* SnGe in F-43m, (110) surface, 11.0 Å film, hydrogen-capped: PW91 ionization potential 4.53 eV